crystal, symmetry, theory, result
Ti3Ta3Sn2, R32, DFT (r2SCAN), titanium 3d occupation number per atom 2.9; barycentre of the filled part of the Ti 3d band referenced to the Fermi energy -1.44 eV; tantalum 5d occupation number per atom 4.2; barycentre of the filled part of the Ta 5d band referenced to the Fermi energy -1.77 eV; tin 5s occupation number per atom 1.3; barycentre of the filled part of the Sn 5s band referenced to the Fermi energy -8.48 eV
CaLaGe, P-62m, DFT (r2SCAN), lanthanum 5d occupation number per atom 2.3; barycentre of the filled part of the La 5d band referenced to the Fermi energy -1.37 eV; lanthanum 4f occupation number per atom 0.1; barycentre of the filled part of the La 4f band referenced to the Fermi energy -1.02 eV; germanium 4s occupation number per atom 1.5; barycentre of the filled part of the Ge 4s band referenced to the Fermi energy -7.79 eV
La3Au5, Fdd2, DFT (r2SCAN), lanthanum 5d occupation number per atom 2.2; barycentre of the filled part of the La 5d band referenced to the Fermi energy -2.71 eV; lanthanum 4f occupation number per atom 0.2; barycentre of the filled part of the La 4f band referenced to the Fermi energy -2.53 eV; gold 5d occupation number per atom 9.6; barycentre of the filled part of the Au 5d band referenced to the Fermi energy -4.93 eV
DyZn5, P6/mmm, DFT (r2SCAN), dysprosium 5d occupation number per atom 3.0; barycentre of the filled part of the Dy 5d band referenced to the Fermi energy -2.26 eV; zinc 3d occupation number per atom 10; barycentre of the filled part of the Zn 3d band referenced to the Fermi energy -7.77 eV
Sr2Mg12Zn7, P-6, DFT (r2SCAN), zinc 3d occupation number per atom 10; barycentre of the filled part of the Zn 3d band referenced to the Fermi energy -7.47 eV
Sn15Os3O14, Cm, DFT (r2SCAN), "oxygen 2p occupation number per atom 5.0; oxygen 2p band centre (filled states only, valence band top at zero) -4.08 eV"
S8O, Pca21, r²SCAN+rVV10, "sulfur 3p occupation number per atom 3.7; sulfur 3p band centre (filled states only, valence band top at zero) -3.04 eV; oxygen 2p occupation number per atom 4.7; oxygen 2p band centre (filled states only, valence band top at zero) -3.92 eV"
MgWRu2, Fm-3m, DFT (r2SCAN), tungsten 5d occupation number per atom 4.8; barycentre of the filled part of the W 5d band referenced to the Fermi energy -3.63 eV; ruthenium 4d occupation number per atom 7.5; barycentre of the filled part of the Ru 4d band referenced to the Fermi energy -2.98 eV
SrLaSbTe, R3m, r²SCAN+rVV10, "lanthanum 5d occupation number per atom 1.9; lanthanum 4f occupation number per atom 0.2; lanthanum 4f band centre (filled states only, valence band top at zero) -1.00 eV; antimony 5s occupation number per atom 1.6; antimony 5s band centre (filled states only, valence band top at zero) -7.93 eV; antimony 5p occupation number per atom 4.3"
Tl3PbIn3I8, R-3m, r²SCAN+rVV10, "thallium 6s occupation number per atom 2.0; thallium 6s band centre (filled states only, valence band top at zero) -4.79 eV; thallium 6p occupation number per atom 1.0; lead 6s occupation number per atom 2.0; lead 6s band centre (filled states only, valence band top at zero) -7.90 eV; lead 6p occupation number per atom 1.5"
C5H10N2O, Cc, r²SCAN+rVV10, "nitrogen 2p occupation number per atom 3.6; nitrogen 2p band centre (filled states only, valence band top at zero) -4.83 eV"
PdTiTe2, P21/c, r²SCAN+rVV10, palladium 4d occupation number per atom 9.3; barycentre of the filled part of the Pd 4d band referenced to the Fermi energy -3.55 eV; titanium 3d occupation number per atom 2.8; barycentre of the filled part of the Ti 3d band referenced to the Fermi energy -2.12 eV; tellurium 5s occupation number per atom 1.8; barycentre of the filled part of the Te 5s band referenced to the Fermi energy -11.42 eV
BiFe2SnO6, P1, r²SCAN+U, "bismuth 6s occupation number per atom 1.8; bismuth 6s band centre (filled states only, valence band top at zero) -9.14 eV; bismuth 6p occupation number per atom 1.3; bismuth 6p band centre (filled states only, valence band top at zero) -5.04 eV; iron 3d occupation number per atom 5.9; iron 3d band centre (filled states only, valence band top at zero) -4.92 eV"
Ag2SnBi, Pbcm, r²SCAN+rVV10, bismuth 6s occupation number per atom 1.9; barycentre of the filled part of the Bi 6s band referenced to the Fermi energy -10.98 eV; bismuth 6p occupation number per atom 3.4; barycentre of the filled part of the Bi 6p band referenced to the Fermi energy -2.83 eV
CrPt3Cu2, Cmmm, DFT (r2SCAN), chromium 3d occupation number per atom 4.9; barycentre of the filled part of the Cr 3d band referenced to the Fermi energy -2.24 eV; platinum 5d occupation number per atom 9.1; barycentre of the filled part of the Pt 5d band referenced to the Fermi energy -3.47 eV; copper 3d occupation number per atom 9.7; barycentre of the filled part of the Cu 3d band referenced to the Fermi energy -2.45 eV
La4Ir2Sn, Cmcm, DFT (r2SCAN), tin 5s occupation number per atom 1.4; barycentre of the filled part of the Sn 5s band referenced to the Fermi energy -6.83 eV; tin 5p occupation number per atom 3.0; barycentre of the filled part of the Sn 5p band referenced to the Fermi energy -1.34 eV
Na4Sc3US8, R-3m, DFT (r2SCAN), scandium 3d occupation number per atom 1.6; uranium 6d occupation number per atom 2.3; uranium 5f occupation number per atom 3.1; barycentre of the filled part of the U 5f band referenced to the Fermi energy -0.92 eV; sulfur 3p occupation number per atom 4.9; barycentre of the filled part of the S 3p band referenced to the Fermi energy -4.04 eV
YAgSe2, R-3m, r²SCAN+rVV10, "silver 4d occupation number per atom 9.8; silver 4d band centre (filled states only, valence band top at zero) -3.21 eV; yttrium 4d occupation number per atom 1.7; selenium 4p occupation number per atom 4.8; selenium 4p band centre (filled states only, valence band top at zero) -2.06 eV"
La2Ag2Si3, Cmcm, DFT (r2SCAN), lanthanum 5d occupation number per atom 2.3; barycentre of the filled part of the La 5d band referenced to the Fermi energy -2.61 eV; lanthanum 4f occupation number per atom 0.2; barycentre of the filled part of the La 4f band referenced to the Fermi energy -2.09 eV; silver 4d occupation number per atom 9.7; barycentre of the filled part of the Ag 4d band referenced to the Fermi energy -5.45 eV
CuGaAlO4, P4_122, r²SCAN+U, "aluminum 3p occupation number per atom 0.6; aluminum 3p band centre (filled states only, valence band top at zero) -4.66 eV; oxygen 2p occupation number per atom 5.1; oxygen 2p band centre (filled states only, valence band top at zero) -3.44 eV"
Y4NSeS2, P2/m, DFT (r2SCAN), sulfur 3p occupation number per atom 4.7; barycentre of the filled part of the S 3p band referenced to the Fermi energy -5.10 eV
Ni2AlO4, Imma, r²SCAN+U, nickel 3d occupation number per atom 8.1; barycentre of the filled part of the Ni 3d band referenced to the Fermi energy -3.60 eV; aluminum 3p occupation number per atom 0.6; barycentre of the filled part of the Al 3p band referenced to the Fermi energy -5.24 eV; oxygen 2p occupation number per atom 5.1; barycentre of the filled part of the O 2p band referenced to the Fermi energy -3.98 eV
Y2Au3In, Fmmm, DFT (r2SCAN), indium 5p occupation number per atom 2.6; barycentre of the filled part of the In 5p band referenced to the Fermi energy -2.60 eV
Y3Ga5SiO14, P3, DFT (r2SCAN), "silicon 3p occupation number per atom 0.9; silicon 3p band centre (filled states only, valence band top at zero) -4.28 eV; oxygen 2p occupation number per atom 5.0; oxygen 2p band centre (filled states only, valence band top at zero) -2.16 eV"
RbAg(NO3)2, P2_1/c, DFT (r2SCAN), "oxygen 2p occupation number per atom 4.5; oxygen 2p band centre (filled states only, valence band top at zero) -3.79 eV"
Ba3LaTa2O9, P-3m1, DFT (r2SCAN), tantalum 5d occupation number per atom 2.5; barycentre of the filled part of the Ta 5d band referenced to the Fermi energy -6.73 eV; oxygen 2p occupation number per atom 5.0; barycentre of the filled part of the O 2p band referenced to the Fermi energy -5.78 eV
MgZrBi2, P4/mmm, r²SCAN+rVV10, zirconium 4d occupation number per atom 3.3; barycentre of the filled part of the Zr 4d band referenced to the Fermi energy -1.67 eV; bismuth 6s occupation number per atom 1.8; barycentre of the filled part of the Bi 6s band referenced to the Fermi energy -11.24 eV; bismuth 6p occupation number per atom 3.7; barycentre of the filled part of the Bi 6p band referenced to the Fermi energy -3.13 eV
C16H12ClFN2, P-1, r²SCAN+rVV10, "chlorine 3p occupation number per atom 5.1; chlorine 3p band centre (filled states only, valence band top at zero) -4.21 eV; fluorine 2p occupation number per atom 5.3; fluorine 2p band centre (filled states only, valence band top at zero) -6.49 eV"
Pt2AgSn, Fm-3m, DFT (r2SCAN), tin 5p occupation number per atom 2.8; barycentre of the filled part of the Sn 5p band referenced to the Fermi energy -4.61 eV
Rb3NaBe2F8, P-3m1, DFT (r2SCAN), "rubidium 4p occupation number per atom 5.9; rubidium 4p band centre (filled states only, valence band top at zero) -6.79 eV; fluorine 2p occupation number per atom 5.7; fluorine 2p band centre (filled states only, valence band top at zero) -1.27 eV"
PdSnSe, Pca2_1, DFT (r2SCAN), palladium 4d occupation number per atom 9.1; barycentre of the filled part of the Pd 4d band referenced to the Fermi energy -3.35 eV; tin 5s occupation number per atom 1.5; barycentre of the filled part of the Sn 5s band referenced to the Fermi energy -7.06 eV; tin 5p occupation number per atom 2.2; barycentre of the filled part of the Sn 5p band referenced to the Fermi energy -3.15 eV
C23H24Cl2CoN5O2P, P1, r²SCAN+rVV10, "nitrogen 2p occupation number per atom 3.3; nitrogen 2p band centre (filled states only, valence band top at zero) -5.79 eV; hydrogen 1s occupation number per atom 0.7; hydrogen 1s band centre (filled states only, valence band top at zero) -6.66 eV; cobalt 3d occupation number per atom 7.3; cobalt 3d band centre (filled states only, valence band top at zero) -1.99 eV"